Computed values

SrCuGe (I4₁md, tetragonal)
functional: optB88-vdW
calculated band gap: 0.0 eV

Cs4HgP2 (R-3m), neutral P-on-Hg antisite, 28-atom cell
functional: r2SCAN meta-GGA
calculated largest energy gap near the Fermi level: 0.522 eV
calculated HOMO-LUMO gap: 0.522 eV

Au₂Sn(101) surface (I4/mmm, tetragonal), 13.6 Å thick layer
functional: r2SCAN+SOC
remark: doubtful: it includes the strain energy of another functional's geometry
surface energy γ: 0.6 J/m^2

Ba₃Sr₄(101) surface (I4/mmm, tetragonal), 14.2 Å thick layer
functional: GGA-PBEsol
surface energy γ: 0.4 J/m^2

PtAgCuAl9 (P4mm), neutral Pt-on-Cu antisite, 48-atom cell, from the pure elements
functional: GGA-PBEsol
defect formation enthalpy ΔHf: -1.7 eV

W2Ag2CuAl3 (P4mm), Ti substituting for W (next to 4 Ag, 4 Al and 4 Cu), 1 in 8
functional: r2SCAN meta-GGA
D(E) averaged from about 0.4 eV below to about 0.4 eV above EF: 0.587 states/eV per atom

VNi₃, (101̄0) slab, with a thickness of about 8 Å
functional: DFT-LDA
workfunction: 5.1 eV

Zr4Cu4SiGe3As4 (I-42m)
functional: GGA-PBEsol
V/N: 16 Å3/atom

Ba₂GeNAs(010) surface (P2₁/m, monoclinic), 8.4 Å thick layer
functional: HSE06 hybrid DFT
surface energy γ: 0.4 J/m^2

V₄ZnAlC₂(112̄0) surface (P6̄m2, hexagonal), 4.3 Å thick layer
functional: PET-OMat-S (machine-learned potential)
surface energy γ: 2.6 J/m^2

Li₄OBr₂(100) surface (I4/mmm, tetragonal), 9.7 Å thick layer
functional: r2SCAN+D3(BJ)-ATM
calculated band gap: 4.5 eV

RuZn6 (Fm-3m)
functional: WC
D(E) averaged from about 0.4 eV below to about 0.4 eV above EF: 0.348 states/eV per atom